[r2SCAN + transition-state theory with a kT/h prefactor] a Si dangling bond (backed by three Si) near the interface of SiO2 on Si0.75Ge0.25(001) strained to Si, 0.8 Å into the Si0.75Ge0.25 from interface 2, total charge 0, reaction: Si-F → bare Si + F in a nearby bond (remark: one path at one site in one model; the bonds that change differ from those named; a lower spin state wasn't relaxed; not checked against measurements): log10 of the forward rate per second at 125 °C = -18.3, log10 of the forward rate per second at 400 °C = -5.3